Crystal & Space group & Case & Functional & Remark & Surface energy [J/m2] \\
\hline
BaSr₂Al₂N₄(010) & Pnna, #52 & - & DFT (r2SCAN) & - & 1.06 \\
PdS₂ (palladium disulfide) & C2/c, #15 & (112̄)-oriented surface & r2SCAN+rVV10 & - & 1.03 \\
IrPd3Sb4 & P-3m1 & (01-11) surface & DFT (r2SCAN) & - & 0.87 \\
Ra₃SiO(001) & Pnma, #62 & - & r2SCAN+rVV10 & - & 0.55 \\
Rb₂HgI₂Cl₂(111̄) & P2₁/m, #11 & - & r2SCAN+rVV10 & - & 0.24 \\
Sm₃Sc₂Pt₃(101̄2) & P6₃/mcm, #193 & - & DFT (r2SCAN) & - & 1.13 \\
ordered Ba₁.₅Sr₁.₅LuIrO₆(213̄1) & R32, #155 & - & DFT (r2SCAN) & may be polar & 1.22 \\
Nb₃V₂Ge₃C(101̄0) & P6₃/mcm, #193 & - & r2SCAN+rVV10 & - & 2.23 \\
MnRhPdGa(001) & P2₁/m, #11 & - & DFT (r2SCAN) & - & 1.39 \\
VFeRuAl & P4/nmm & (001) surface & DFT (r2SCAN) & - & 2.07 \\
YPd(010) & Cmcm, #63 & - & DFT (r2SCAN) & - & 1.04 \\
CsHf₈N₁₁(0001) & P3̄m1, #164 & - & DFT (r2SCAN) & may be polar & 0.29 \\
ordered Ba₀.₅Sr₀.₅Te₀.₅Se₀.₅(101̄4) & R3m, #160 & - & r2SCAN+rVV10 & - & 0.43 \\
RbAlTe₂(101) & I4̄2d, #122 & - & r2SCAN+rVV10 & - & 0.39 \\
KSrCaNF₂(102) & P2₁/m, #11 & - & DFT (r2SCAN) & - & 0.60 \\
ErRh3Be2 & Imma & (110) surface & DFT (PBEsol) & - & 2.21 \\
Ti₂Mo₄CoAl(101̄7) & R3̄m, #166 & - & DFT (r2SCAN) & - & 2.60 \\
YHO (yttrium hydride oxide) & Pnma, #62 & (201)-oriented surface & DFT (r2SCAN) & - & 0.82 \\
ordered WTe₁.₅Se₀.₅(0001) & P3m1, #156 & - & r2SCAN+rVV10 & - & 0.20 \\
LiSi₂P₃(100) & Cmc2₁, #36 & - & DFT (r2SCAN) & - & 0.70 \\
CaPd₄Al(001) & P4/mmm, #123 & - & DFT (r2SCAN) & - & 1.20 \\
Ag₄ScSn₃Te₈(011̄2) & R3̄m, #166 & - & DFT (r2SCAN) & - & 0.31 \\
Ni₃Ga₂GeSi₃(100) & Cmce, #64 & spin polarization neglected & DFT (r2SCAN) & - & 1.02 \\
MgPtCdGa(011̄2) & P3̄m1, #164 & - & DFT (r2SCAN) & - & 1.06 \\